At the RPBE on r²SCAN geometries level, Ni solute in ZrC (zirconium carbide) (Fm-3m) (chemical potentials bounded by the elemental phases or spontaneous vacancy formation, competing compounds not considered) (remark: the same calculation in r2SCAN missed its lab check) shows an equilibrium activation energy for diffusion by the C vacancy mechanism, relative to its most stable site (Zr-rich limit) of 2.29 eV and a Q (V_C mechanism, equilibrium, C-rich, from the most stable site) of 3.17 eV.

According to optB86b-vdW on r²SCAN geometries, Pd solute in TiC (titanium carbide) (Fm-3m) (chemical potentials bounded by the elemental phases or spontaneous vacancy formation, competing compounds not considered) (remark: the same calculation in r2SCAN missed its lab check) has an equilibrium activation energy for diffusion by the C vacancy mechanism, relative to its most stable site (Ti-rich limit) of 2.58 eV and a Q (V_C mechanism, equilibrium, C-rich, from the most stable site) of 4.85 eV.